{"compound": "MoWNbTa", "space_group": "P4mm", "method": "r2SCAN meta-GGA", "phonon-induced electrical resistivity parallel to the basal plane at 300 K [μΩ·cm]": 4.980, "ρ_ph(300 K) along c [μΩ·cm]": 5.284, "electron-phonon coupling constant λ": 0.276, "electronic mean free path ℓ at 300 K [nm]": 15.14}